The (100) surface of CaAg2SiSe4 [I222] (10.6 Å film) was studied in HISS (remark: doubtful: it includes the strain energy of another functional's geometry), where its surface energy per unit area equals 0.25 J/m².
The (110) face of CsAu$_2$P [Cmcm] (8.7 Å thick layer) was studied in GAM (remark: doubtful: it includes the strain energy of another functional's geometry), where its surface energy per unit area equals 0.37 J/m².
Within DFT-PBEsol, the (101) face of rutile VO$_2$ (7.2 Å thick layer) is found to have a surface energy per unit area of 1.09 J/m².
The (110) surface of TaW2Mo4 [I4mm] (6.7 Å film) was studied in PET-MAD-S 1.6 (machine-learned potential), where its surface energy per unit area equals 3.13 J/m².
The (110) surface of Ta2Ru3Al [P4/mmm] (8.8 Å film) was studied in optB88-vdW (remark: doubtful: it includes the strain energy of another functional's geometry), where its surface energy per unit area equals 2.31 J/m².
The (110) face of YSO [Cmce] (5.1 Å thick layer) was studied in DFT (LDA) (remark: doubtful: it includes the strain energy of another functional's geometry), where its surface energy per unit area equals 1.34 J/m².
The (11-20) face of MgHf$_2$C [R-3m] (8.1 Å thick layer) was studied in DFT-PBEsol, where its surface energy per unit area equals 2.24 J/m².
Within DFT-PBEsol, the (001) face of RuAl$_2$ [I4/mmm] (4.2 Å thick layer) is found to have a surface energy per unit area of 1.84 J/m².